DFT results

Crystal & Space group & Method & Remark & Energy of mixing from La2Ni3Pd4 and La2Ni3Au4 in the Fmmm structure [meV/atom] \\
\hline
La₂Ni₃Pd₃Au & Cm, #8 & r²SCAN & doubtful: the cell and its end members may not have kept one structure & -10.68 \\